Calculated properties

1. wet-etch reaction in which aqueous F⁻ breaks the Si-Si bond of silicon modeled as a Si(OH)₃-SiH₂SiH₃ cluster, 3 additional explicit water molecules, 1 M etchant, associative mechanism: ωB97M-V/SMD//B3LYP-D4 (remark: this method missed its lab check; the change with temperature is unreliable) Δ‡G at 80 °C (greatest increase from the reactants or any preceding local minimum) 51.4 kJ/mol, log10 of the Eyring rate constant per bond (s⁻¹) at 80 °C and 1 M etchant 5.3
2. the aqueous cleavage of the Si-Si bond of Si(OH)3-Si(GeH3)3 (a cluster model of SiGe) by HF2⁻, 3 further explicit waters, etchant at 1 mol/L, associative path: ωB97M-V/SMD//B3LYP-D4 (remark: this method missed its lab check; the change with temperature is unreliable) Δ‡G at 80 °C (greatest increase from the reactants or any preceding local minimum) 60.4 kJ/mol, log10 of the Eyring rate constant per bond (s⁻¹) at 80 °C and 1 M etchant 3.9